{"formula": "La3ScGe3", "sg": "P-6m2", "xc": "PBE", "cell volume per atom [Å³/atom]": 29}